Computed values

Q: What does RPBE//r2SCAN+rVV10 give for the reaction Ru(EtCp)2 → C14H17Ru* + H* (by C-H scission, on the surface's metal atoms; Ru(EtCp)2 = bis(ethylcyclopentadienyl)ruthenium) on bare cubic TaN(100), distorted (1.54 nm² cell) (remark: not checked against measurements; a structure isn't fully relaxed; its electronic state is in doubt; the ideal slab's distortion is peculiar to this cell)?
A: The energy of the adsorbed products relative to the separated reactants, with surface annealing is 0.37 eV.

Q: What does optB88-vdW//r2SCAN+rVV10 give for the reaction C4H9S* → C4H9* + S* at a full inhibitor layer of butanethiol (bound by BuSH + OH* → C4H9S* + H2O; 3.8 per nm²) on disordered RuO2 layer on Ru(0001), with 3.8 OH per nm² (a model of ruthenium's native oxide) (1.57 nm² cell) (remark: r2SCAN+rVV10 missed its lab check on layers' densities and losses; a structure isn't fully relaxed; its electronic state is in doubt; one patch of a glass that a learned potential made; the products may lie far above their lowest places)?
A: The reaction energy excluding product desorption is 1.28 eV.

Q: What does rev-vdW-DF2//r2SCAN+rVV10 give for the reaction Ru(tmm)(CO)3 → Ru(CO)3* + tmm* (Ru(tmm)(CO)3 = tricarbonyl(trimethylenemethane)ruthenium) at a full inhibitor layer of 1,3-diisopropylimidazol-2-ylidene (bound by IiPr → IiPr*; 1.3 per nm²) on Cu (111), bare (1.48 nm² supercell) (remark: not checked against measurements)?
A: The energy change of reaction from isolated reactants to adsorbed products is 0.00 eV.

Task: estimate the rev-vdW-DF2//r2SCAN+rVV10 result for the reaction Ru(C5H5)Et(CO)2* + H2 → RuH(C5H5)(CO)2* + C2H6 on amorphous Si3N4 with 4.3 NH2 and 4.3 NH per nm², carrying the product of RuCpEt(CO)2 → RuC9H10O2* (with new covalent bonds) (1.16 nm² supercell) (remark: not checked against measurements; its edge-sharing tetrahedra may be unusually reactive; one patch of a glass that a learned potential made; the reference surface relaxed to a lower form; the slab has a lower form).
Answer: energy change of reaction from isolated reactants to adsorbed products 1.40 eV, ΔE, separated reactants → separated products 1.88 eV, ΔE_rxn (separated reactants → separated products, surface annealed) -0.70 eV and energy of desorption of the volatile product 0.47 eV

Q: What does rev-vdW-DF2//r2SCAN+rVV10 give for the reaction N-H* + MoO2Cl2 → N-MoO2Cl* + HCl at a full inhibitor layer of butanethiol (bound by BuSH + NH2* → C4H9S* + NH3; 3.4 per nm²), less one molecule per cell, on Si(100)-(2×1) with one Si–NH2 and one Si–H per dimer and all Si–NH2 sites along the same edge of the row (1.18 nm² supercell) (remark: not checked against measurements)?
A: The energy change of reaction from isolated reactants to adsorbed products is 0.04 eV and the ΔE, separated reactants → separated products is 0.28 eV.

Task: estimate the optB88-vdW//r2SCAN+rVV10 result for the reaction [C4H9S]* + MoCl5 → Cl* + [C4H9S]MoCl4 at a full inhibitor layer of butanethiol (bound by BuSH → C4H9S* + ½ H2; 6.5 per nm²), less one molecule per cell, on bare NiAl(110) (0.92 nm² cell) (remark: not checked against measurements; the reference layer relaxed to a lower form).
Answer: ΔE, separated reactants → separated products -0.44 eV

Task: estimate the r2SCAN+rVV10 result for the reaction Si(OH)(OtBu)3 → Si(OtBu)3* + OH* (Si(OH)(OtBu)3 = tris(tert-butoxy)(hydroxy)silane) at a full inhibitor layer of aniline (bound by aniline → C6H6N* + ½ H2; 2.7 per nm²) on W (110), bare (1.48 nm² supercell) (remark: not checked against measurements).
Answer: energy change of reaction from isolated reactants to adsorbed products -0.58 eV

Task: estimate the optB88-vdW//r2SCAN+rVV10 result for the reaction [C4H9S]* + MoO2Cl2 → Cl* + [C4H9S]MoO2Cl at a full inhibitor layer of butanethiol (bound by BuSH → C4H9S* + ½ H2; 5.7 per nm²) on Ir (111), bare (1.59 nm² supercell) (remark: not checked against measurements).
Answer: ΔE, separated reactants → separated products 2.56 eV

Task: estimate the r2SCAN+rVV10 result for the reaction Ru(C6H6)(chd) → Ru(C6H6)* + chd* (Ru(C6H6)(chd) = (benzene)(1,3-cyclohexadiene)ruthenium) on bare C54-TiSi2(001) (1.57 nm² cell) (remark: not checked against measurements; the slab has a lower form).
Answer: energy change of reaction from isolated reactants to adsorbed products -4.40 eV

Q: What does ωB97M-V//r2SCAN+rVV10 give for the reaction C3H9Si* + HNMe2 → C5H15NSi + H* (HNMe2 = dimethylamine) at a full inhibitor layer of (dimethylamino)trimethylsilane (bound by SiMe3(NMe2) + H* → SiC3H9* + C2H7N; 0.7 per nm²) on methyl-terminated amorphous SiO2 with residual OH (2.8 Si-CH3 and 1.4 OH per nm²), a model of SiOCH (1.45 nm² supercell) (remark: r2SCAN+rVV10 missed its lab check on layers' densities and losses; one patch of a glass that a learned potential made; the slab may have a lower form)?
A: The energy change of reaction from isolated reactants to adsorbed products is 0.28 eV, the ΔE, separated reactants → separated products is 1.03 eV and the energy of desorption of the volatile product is 0.76 eV.

Q: What does rev-vdW-DF2//r2SCAN+rVV10 give for the reaction Ru(dmpd)2 → Ru(dmpd)* + dmpd* (Ru(dmpd)2 = bis(2,4-dimethylpentadienyl)ruthenium) on a-Al2O3 (7.2 OH/nm²) (2.22 nm² supercell) (remark: not checked against measurements; one patch of a glass that a learned potential made; other bonds change too; the slab has a lower form)?
A: The energy of the adsorbed products relative to the separated reactants, with surface annealing is 1.36 eV.

Q: What does r2SCAN+rVV10 give for the reaction O-H* + Hf(OtBu)4 → O-Hf(OtBu)3* + tBuOH (Hf(OtBu)4 = tetrakis(tert-butoxo)hafnium) on amorphous InGaZnO4 with 6.9 OH per nm² (2.33 nm² cell) (remark: not checked against measurements; one patch of a glass that a learned potential made; the slab has a lower form)?
A: The energy change of reaction from isolated reactants to adsorbed products is -2.56 eV, the ΔE, separated reactants → separated products is -2.00 eV and the energy of desorption of the volatile product is 0.56 eV.

Q: What does rev-vdW-DF2//r2SCAN+rVV10 give for the reaction Ru(CO)3(tmm·H)* + H2 → RuH(CO)3* + tmm·H2 on amorphous WO3 with 4.1 OH per nm² (a model of tungsten's native oxide), carrying the product of O-H* + Ru(tmm)(CO)3 → O-Ru(CO)3(tmm·H)* (1.46 nm² supercell) (remark: not checked against measurements; one patch of a glass that a learned potential made)?
A: The energy change of reaction from isolated reactants to adsorbed products is -0.55 eV, the ΔE, separated reactants → separated products is -0.13 eV and the energy of desorption of the volatile product is 0.42 eV.

Task: estimate the r2SCAN+rVV10 result for the reaction MoO2Cl2 → MoOCl2* + O* at a full inhibitor layer of pinacolborane (bound by HBpin → BC6H12O2* + ½ H2; 2.6 per nm²) on bare Mo(110) (1.54 nm² cell) (remark: not checked against measurements; other bonds change too).
Answer: energy change of reaction from isolated reactants to adsorbed products -4.21 eV

Task: estimate the rev-vdW-DF2//r2SCAN+rVV10 result for the reaction Ru(EtCp)* + H2 → RuH* + EtCpH on hydroxylated monoclinic ZrO2(-111), with 4.5 bridging OH per nm², carrying the product of O-H* + Ru(EtCp)(NC4H4) → O-Ru(EtCp)* + pyrrole (1.33 nm² supercell) (remark: not checked against measurements; the precursor's own reaction is doubtful).
Answer: ΔE, separated reactants → separated products 3.04 eV

Q: What does r2SCAN+rVV10 give for the reaction Ru(dmbd)(CO)3 → Ru(dmbd)(CO)2* + CO (Ru(dmbd)(CO)3 = tricarbonyl(2,3-dimethylbutadiene)ruthenium) on (0001)-oriented 4H-SiC whose topmost Si atoms each carry one OH (0.98 nm² supercell) (remark: not checked against measurements; on the hexagonally stacked one of this polytype's two terraces)?
A: The ΔE, separated reactants → separated products is 1.05 eV.

Task: estimate the r2SCAN+rVV10 result for the reaction Ru(EtCp)(dmpd) → RuC14H20* (in which its Ru-C bond parts; Ru(EtCp)(dmpd) = (2,4-dimethylpentadienyl)(ethylcyclopentadienyl)ruthenium) on amorphous MoO3 surface bearing 4.1 OH groups per square nanometer, a model of the native oxide on Mo metal (1.46 nm² supercell) (remark: not checked against measurements; one patch of a glass that a learned potential made; the path was followed in a higher electronic state).
Answer: energy change of reaction from isolated reactants to adsorbed products -1.83 eV

Task: estimate the rev-vdW-DF2//r2SCAN+rVV10 result for the reaction N-H* + HfCp(NMe2)3 → N-Hf(C5H5)(NMe2)2* + HNMe2 (HfCp(NMe2)3 = (cyclopentadienyl)tris(dimethylamido)hafnium) on AlN(0001), with NH2 on three in four of the top Al atoms and NH3 on the rest (1.00 nm² cell) (remark: not checked against measurements; the polar slab has an unscreened field).
Answer: ΔE, separated reactants → separated products 0.22 eV

Task: estimate the r2SCAN+rVV10 result for the reaction MoF6 → MoF5* + F* on Ru(0001) with 1 ML of H in fcc hollow sites (1.01 nm² supercell) (remark: not checked against measurements).
Answer: energy change of reaction from isolated reactants to adsorbed products 0.77 eV

Task: estimate the ωB97M-V//r2SCAN+rVV10 result for the reaction [C4H9S]* + ZrCp(NMe2)3 → NMe2* + [C4H9S]Zr(C5H5)(NMe2)2 (ZrCp(NMe2)3 = (cyclopentadienyl)tris(dimethylamido)zirconium) at a full inhibitor layer of butanethiol (bound by BuSH + OH* → C4H9S* + H2O; 3.3 per nm²), less one molecule per cell, on a-HfO2 (6.7 OH/nm²) (1.19 nm² supercell) (remark: not checked against measurements; in the adsorbed product the ligand only bridges to the surface; one patch of a glass that a learned potential made).
Answer: energy change of reaction from isolated reactants to adsorbed products -0.76 eV

Task: estimate the r2SCAN+rVV10 result for the reaction [C3H3N2]* + Ru(EtCp)2 → EtCp* + [C3H3N2]Ru(EtCp)* (Ru(EtCp)2 = bis(ethylcyclopentadienyl)ruthenium) at a full inhibitor layer of imidazole (bound by imidazole → C3H3N2* + ½ H2; 3.9 per nm²), less one molecule per cell, on TiN (100), bare (1.78 nm² supercell) (remark: not checked against measurements).
Answer: energy change of reaction from isolated reactants to adsorbed products -0.11 eV

Task: estimate the r2SCAN+rVV10 result for the reaction Ge-H* + MoCl5 → Ge-MoCl4* + HCl on Si0.5Ge0.5(100) with OH on each dimer's Si and H on its Ge, on alternate sides of the row (1.22 nm² supercell) (remark: not checked against measurements; one random arrangement of the alloy).
Answer: ΔE, separated reactants → separated products -1.16 eV

Q: What does ωB97M-V//r2SCAN+rVV10 give for the reaction AsH3 → AsH2* + H* on Ge(100)-(2×1), with one H on each dimer atom (1.28 nm² cell) (remark: not checked against measurements)?
A: The energy change of reaction from isolated reactants to adsorbed products is 0.31 eV.

Task: estimate the ωB97M-V//r2SCAN+rVV10 result for the reaction Mo(C6H6)(C6H6·H)* + H2 → Mo(C6H6·H)(H2)* + C6H6 (with the co-reactant's H-H bond parted) on a-Ta2O5 (4.7 OH nm⁻²) bearing O-Mo(C6H6)(C6H6·H)* from O-H* + Mo(C6H6)2 → O-Mo(C6H6)(C6H6·H)* (1.27 nm² supercell) (remark: not checked against measurements; one patch of a glass that a learned potential made; the slab has a lower form).
Answer: ΔE, separated reactants → separated products 1.37 eV